Simulation summary

When a NiPtSi2(100) slab (#31) (3.5 Å thick layer) is calculated with PET-OMat-S (machine-learned potential), the E_surf is 1.3 J m⁻².
We ran DFT (LDA) on a NiPtW(100) slab (#44) (5.4 Å thick layer) (remark: doubtful: it includes the strain energy of another functional's geometry) and found that its E_surf is 2.9 J m⁻².
When the (11-20) surface of NbAl (P-6m2) (7.3 Å film) is calculated with DFT-PBEsol (remark: doubtful: it includes the strain energy of another functional's geometry), the E_surf is 2.0 J m⁻².
When a L12-ordered Fe3Pt(111) slab (4.2 Å thick layer) is calculated with PW91 (remark: doubtful: it includes the strain energy of another functional's geometry), the E_surf is 2.1 J m⁻².
When a CoNi3(0001) slab (#194) (4.0 Å thick layer) is calculated with DFT (LDA) (remark: doubtful: it includes the strain energy of another functional's geometry), the E_surf is 2.8 J m⁻².
When the (001) surface of stishovite (silica) (5.4 Å thick layer) is calculated with DFT-PBE (remark: doubtful: it includes the strain energy of another functional's geometry), the E_surf is 0.6 J m⁻². As measured, SiO2 (amorphous) has a mean surface energy of 0.259 J/m² (296 K, surface in air, HF solution calorimetry).
When the (0001) surface of ilmenite-type MgGeO3 (R-3) (9.2 Å film) is calculated with DFT (LDA) (remark: doubtful: it includes the strain energy of another functional's geometry), the E_surf is 1.3 J m⁻².
When a cubic boron phosphide(110) slab (7.9 Å thick layer) is calculated with PET-OMAD-S (machine-learned potential), the E_surf is 2.2 J m⁻².
When an ordered Hf0.5Ti0.5Si(100) slab (#31) (7.4 Å thick layer) is calculated with PET-OMat-S (machine-learned potential), the E_surf is 1.9 J m⁻².
We ran DFT-PBEsol on an Al3Rh(110) slab (#123) (6.0 Å thick layer) and found that its E_surf is 1.7 J m⁻².
We ran DFT-PBEsol on a hafnium silicate(010) slab (#65) (9.8 Å thick layer) and found that its E_surf is 1.5 J m⁻².
When a CoNiSi2(010) slab (#31) (15.6 Å thick layer) is calculated with DFT (LDA), the E_surf is 3.2 J m⁻².
We ran MACE-MPA-0 (machine-learned potential) on a europium telluride(001) slab (#225) (6.4 Å thick layer) and found that its E_surf is 0.3 J m⁻².
We ran MACE-MPA-0 (machine-learned potential) on the (11-20) surface of NiAl6 (R-3m) (4.2 Å film) and found that its E_surf is 1.1 J m⁻².
When the (010) surface of Ag3O4 (P21/c) (4.6 Å film) is calculated with DFT-PBEsol, the E_surf is 1.1 J m⁻².
We ran BLYP on the (010) surface of HfZrO4 (Pc) (15.1 Å film) (remark: doubtful: it includes the strain energy of another functional's geometry) and found that its E_surf is 1.6 J m⁻².